compound; symmetry; theory; calculated band gap [eV]
rhombohedral LiAg3H4F8; #166; HSE06@PBE; 3.85